First-principles data

Cu3InFe2S6 (space group C2) by PBEsol (remark: not the ground state; doubtful) → alloy formation enthalpy from the P-4m2 parent compounds CuInS2 and CuFeS2 19.25 meV/atom